With MACE-MPA-0 (machine-learned potential), we obtain for Zr2NiSb (zirconium nickel antimonide) (Amm2) a K0 of 124 GPa.
With PET-OMat-S (machine-learned potential), we obtain for the Lu-Rh-Au compound LuRhAu2 (P4/mmm) a K0 of 138 GPa.
With PBEsol, we obtain for LaYO2 (lanthanum yttrium oxide) (R-3m) a K0 of 102 GPa.
Calculations on Zn4S3Te (P3m1) with PBEsol yield a K0 of 68 GPa.
With HSE06, we obtain for BaNi2As2 (P-3m1) a K0 of 76 GPa.
With PBEsol, we obtain for IrSiSe (P21/c) a K0 of 162 GPa.
With PET-MAD-S 1.6 (machine-learned potential), we obtain for the Y-Pd-Cu-Al compound Y2PdCuAl4 (Amm2) a K0 of 84 GPa.
With PET-OMAD-S (machine-learned potential), we obtain for WMo2Re (P4/mmm) a K0 of 295 GPa.
With PBEsol, we obtain for TlPN2 (Fd-3m) a K0 of 186 GPa.
With PET-OMat-S (machine-learned potential), we obtain for BAl3P2As2 (Pmm2) a K0 of 85 GPa.
With PBEsol, we obtain for Nb6WZn (I4/mmm) a K0 of 189 GPa.
With HSE06, we obtain for CaPtSn2Si (calcium platinum tin silicide) (I4mm) a K0 of 82 GPa.
Calculations on K3InCl6 (R-3) with BLYP yield a K0 of 13 GPa.
Calculations on MnWF6 (manganese tungsten fluoride) (R-3) with PBEsol yield a K0 of 8 GPa.
Calculations on Cu2MgSiTe4 (I-42m) with PET-OMat-S (machine-learned potential) yield a K0 of 48 GPa.
With PET-MAD-S 1.6 (machine-learned potential), we obtain for Ga3Al3Sb5As (P3m1) a K0 of 54 GPa.
Calculations on AgCd2AlTe4 (silver cadmium aluminum telluride) (I-42m) with PET-MAD-S 1.6+D3(BJ) (machine-learned potential) yield a K0 of 44 GPa.
With HISS+SOC, we obtain for Cs4TeSe (P4/mmm) a K0 of 12 GPa.
Calculations on BeZn5SSe5 (Pm) with PBEsol yield a K0 of 69 GPa.
With PBEsol, we obtain for Mg2Zn2S3Te (P3m1) a K0 of 57 GPa.
With PBEsol, we obtain for LiAl3As2Se2 (P-4m2) a K0 of 52 GPa.
Calculations on Na2LiAs (P63/mmc) with PET-MAD-S 1.6+D3(BJ) (machine-learned potential) yield a K0 of 28 GPa.
With PBEsol, we obtain for Sc3In3GaN7 (R3m) a K0 of 199 GPa.
With PBEsol, we obtain for PtPbPO6 (P312) a K0 of 84 GPa.